{"formula": "hexagonal GST", "sg": "P-3m1", "xc": "r²SCAN+rVV10", "ω_p (E ∥ b) [eV]": 0.78, "plasma frequency along the c axis [eV]": 0.36, "maximum plasma frequency over all directions [eV]": 0.78}
{"formula": "KCo2N2", "sg": "I4/mcm", "xc": "r²SCAN+rVV10", "ω_p (E ∥ b) [eV]": 2.73, "plasma frequency along the c axis [eV]": 0.11, "maximum plasma frequency over all directions [eV]": 2.73}
{"formula": "CsNb2S4", "sg": "Pnnm", "xc": "r²SCAN+rVV10", "ω_p (E ∥ b) [eV]": 0.16, "plasma frequency along the c axis [eV]": 2.45, "maximum plasma frequency over all directions [eV]": 2.68}